Calculated properties

Compound	Symmetry	System	Functional	Result
HfNbSb	I4/mmm	-	r²SCAN	volume 20.9 Å³ per atom
monoclinic Ag₂MgSiO₄	Pc	-	HSE06	formation energy -1.84 eV per atom
monoclinic SbAs₃Te₆	P2₁/m	hydrogen interstitial (Hᵢ)	the study of a defect (r2SCAN+rVV10, against HSE06's band edges)	defect's formation energy in mid-gap, under the growth that favours it 1.26 eV
V2P3O10	P21/m	-	r2SCAN+rVV10	volume 11.5 Å³ per atom
trirutile V₂WO₆	-	-	r2SCAN+U	formation energy -2.42 eV per atom
gamma-tellurium(IV) oxide	-	-	G0W0 from r2SCAN (with r2SCAN's spin-orbit coupling added)	calculated least direct gap by G0W0 with spin-orbit coupling 4.87 eV; calculated excess of the least direct gap over the band gap by G0W0 with spin-orbit coupling 0.19 eV
tetragonal ordered FeGe₀.₅Si₀.₅	P4/mmm	oxygen interstitial (Oᵢ)	r²SCAN	binding energy of one added O atom -0.33 eV; volume that one added O atom takes up 16.5 Å³; change of the cell's net moment with one O atom added 4.79 μB
tetragonal ScB₄	P4/mbm	(111) surface plane	r²SCAN	work function 3.72 eV